First-principles data

Q: What does PET-OMat-S (machine-learned potential) give for AsB3NSb (P3m1, no. 156)?
A: The volume per atom is 12.9 A^3/atom.